Calculated properties

Task: estimate the r²SCAN with HSE06 band edges result for a Fe<sub>Ge</sub> center in Be<sub>2</sub>GeSiAs<sub>4</sub> [I-4, #82].
Answer: emission linewidth at 300 K for electron capture by the 0 charge state 0.22 eV

Q: What does r²SCAN+rVV10 give for the (10-1) surface of BiSb3S6 [P21/m] (ending in S over Sb and S)?
A: The specific surface energy is 0.39 J/m2.

Task: estimate the HSE06 result for F on S's site in NaLuS2 [R-3m] (remark: further charges may be stable).
Answer: (+1/0) CTL above the VBM 3.23 eV and (+1/0) CTL below the CBM 0.05 eV

Q: What does r²SCAN with HSE06 band edges give for a Se<sub>P</sub> center in Sr<sub>3</sub>P<sub>14</sub> [P2<sub>1</sub>/c, #14] (Wyckoff position 4e at (0.43, 0.55, 0.82)) (remark: further charges may be stable)?
A: The number of unpaired spins in charge state +1 is 0.00, the number of unpaired spins in charge state 0 is 1 and the number of unpaired spins in charge state -1 is 0.00.

Task: estimate the r²SCAN+U+rVV10 result for Tl<sub>2</sub>CoBr<sub>2</sub>F<sub>2</sub> [C2/m, #12].
Answer: distance to the convex hull 70 meV per atom, mass density 6.88 g/cm3 and formation energy with SOC -1.425 eV atom⁻¹

Task: estimate the r²SCAN result for the (Ga<sub>Si</sub>–Li<sub>i</sub>) defect complex in alpha-quartz SiO<sub>2</sub> [P3<sub>2</sub>21, #154] (remark: Ga_Si–Li_i can rearrange into a lower defect).
Answer: E<sub>b</sub> for Ga<sub>Si</sub><sup>×</sup> + Li<sub>i</sub><sup>•</sup> → (Ga<sub>Si</sub>–Li<sub>i</sub>)<sup>•</sup> (isolated defects minus complex) 0.47 eV and E<sub>b</sub> for Ga<sub>Si</sub>′ + Li<sub>i</sub><sup>•</sup> → (Ga<sub>Si</sub>–Li<sub>i</sub>)<sup>×</sup> (isolated defects minus complex) 1.37 eV

Q: What does HSE06 give for BiCo<sub>2</sub>BP<sub>2</sub>O<sub>10</sub> (010) [P2<sub>1</sub>/m, #11] (outermost layer half a layer of O, subsurface half a layer of O, P, Co, O, O, BiBO<sub>2</sub>, O, O, Co, P and 2 O, from the bulk band edges)?
A: The electron affinity (EA) is 4.70 eV.

Q: What does r²SCAN with HSE06 band edges give for As on S's site in CuSCN [P63mc] (in equilibrium with the phases into which the crystal would decompose) (remark: further charges may be stable)?
A: The defect formation energy at mid-gap is 1.00 eV.

Q: What does r²SCAN+rVV10 give for Ag<sub>2</sub>HgSnS<sub>4</sub> (101) [I-42m, #121] (outermost layer half a layer of Hg, subsurface S)?
A: The averaged surface energy E<sub>surf</sub> is 0.44 J/m2 and the average tensile surface stress (τ<sub>11</sub> + τ<sub>22</sub>)/2 is 0.1 N/m.

Q: What does r²SCAN with HSE06 band edges give for interstitial Ru in wurtzite AlN [P63mc] (in the growth that favours it most)?
A: The formation energy at the VBM for charge state +4 is 2.29 eV, the formation energy at the VBM for charge state +3 is 1.60 eV, the formation energy at the VBM for charge state +2 is 2.31 eV, the formation energy at the VBM for charge state +1 is 5.84 eV, the formation energy at the VBM for charge state -1 is 13.96 eV and the formation energy at the VBM for charge state -2 is 18.93 eV.

Q: What does r²SCAN give for Sc<sub>3</sub>CoIn<sub>2</sub> (001) [P4/mmm, #123] (outermost layer In, subsurface Sc and In)?
A: The workfunction is 3.83 eV.

Task: estimate the r²SCAN result for KGeON (010) [Pca2<sub>1</sub>, #29] (outermost layer K, subsurface O).
Answer: perpendicular relaxation of the outermost potassium atoms away from the slab's central plane 0.01 Å

Q: What does r²SCAN give for EuB<sub>6</sub> (100) [Pm-3m, #221] (outermost layer half a layer of Eu, subsurface B)?
A: The perpendicular relaxation of the outermost europium atoms away from the slab's central plane is -0.38 Å.

Task: estimate the PBE0 result for the (N<sub>O</sub>–Y<sub>Al</sub>) defect complex in alpha-Al<sub>2</sub>O<sub>3</sub> (remark: the host may rearrange around N_O–Y_Al(+3)).
Answer: (+3/+1) CTL above the VBM 1.50 eV

Task: estimate the r²SCAN+rVV10 result for InSb<sub>2</sub>S<sub>4</sub>F (10-1) [C2/m, #12] (outermost layer S, subsurface SbF, from the bulk band edges).
Answer: ionization potential 5.78 eV

Q: What does r²SCAN with HSE06 band edges give for an Ag<sub>i</sub> center in CaAgP [P-62m, #189]?
A: The (+1/0) CTL above the VBM is 0.15 eV and the (+1/0) CTL below the CBM is 0.01 eV.

Task: estimate the r²SCAN with HSE06 band edges result for an Al<sub>Sn</sub> center in orthorhombic SrSnO<sub>3</sub> [Pnma, #62] (remark: further charges may be stable).
Answer: zero-phonon line (ZPL) for electron capture at q = 0 2.42 eV, relaxation energy E<sub>rel</sub> (electron capture, initial charge 0) 0.99 eV, average phonon energy ⟨ħω⟩ for electron trapping at a defect of charge 0 56 meV, lower limit of the Huang-Rhys parameter for electron capture at q = 0 17.8, classical electron capture barrier ΔE<sub>b</sub> (initial charge 0) 0.51 eV and emission peak energy for radiative electron capture in charge state 0 1.43 eV

Q: What does HSE06 give for a H<sub>i</sub> center in 3C-SiC [F-43m, #216]?
A: The (+1/-1) CTL above the VBM is 1.77 eV and the (+1/-1) CTL below the CBM is 0.46 eV.

Q: What does r²SCAN give for a statistically disordered mixed crystal of Ga<sub>x</sub>V<sub>1−x</sub>N (x = 0.625) [P6<sub>3</sub>mc, #186]?
A: The average sphere-integrated spin moment magnitude per V atom is 1.39 μ_B.

Task: estimate the r²SCAN result for a neutral V<sub>O</sub> center in Ge<sub>2</sub>SiO<sub>6</sub> [C2/c, #15] (8f (0.25, 0.05, 0.71), under oxygen-rich growth conditions).
Answer: defect formation enthalpy ΔH<sub>f</sub> 3.20 eV

Q: What does r²SCAN give for Tb<sub>3</sub>GaO<sub>6</sub> (110) [Cmc2<sub>1</sub>, #36] (outermost layer O, subsurface Tb, from the bulk band edges) (remark: 4f levels left out)?
A: The electron affinity (EA) is 1.24 eV.

Q: What does r²SCAN+rVV10 with HSE06 band edges give for a Zr<sub>La</sub> center in La<sub>3</sub>CuSiSe<sub>7</sub> [P6<sub>3</sub>, #173] (in the growth environment that most promotes this defect)?
A: The formation energy at the VBM for charge state +1 is -0.15 eV, the formation energy at the VBM for charge state 0 is 1.49 eV and the formation energy at the VBM for charge state -1 is 4.06 eV.

Q: What does r²SCAN with HSE06 band edges give for a C<sub>O</sub> center in Cd<sub>2</sub>(SO<sub>4</sub>)(OH)<sub>2</sub> [C2/c, #15] (8f (0.11, 0.42, 0.41), growth conditions giving the lowest defect formation energy)?
A: The defect formation energy at mid-gap is 4.57 eV.

Q: What does r²SCAN give for Sr<sub>2</sub>ZnAsN (100) [P2<sub>1</sub>/m, #11] (outermost layer SrN, subsurface Sr)?
A: The perpendicular relaxation of the outermost strontium atoms away from the slab's central plane is -0.06 Å and the perpendicular relaxation of the outermost nitrogen atoms away from the slab's central plane is -0.06 Å.